formula  system  functional  remark  electric quadrupole interaction constant C_Q(⁶⁷Zn) [MHz]
amorphous InGaZnO4 (cooled at 3 K/ps)  Zn atom (bonded to 4 O; to 5 O without the defect; 3.92 Å from the defect) at interstitial H (charge -1; as a hydroxyl; nearest metals Ga at 2.3 Å, Zn at 2.5 Å, Zn at 2.6 Å, In at 3.0 Å and Zn at 3.1 Å)  HSE06 on r2SCAN geometries  such values missed their lab check; a learned potential made the glass; it may ionize in a larger cell; metals trap two of the electrons, and in HSE06 such forms are almost never as stable as charge +1  -27.1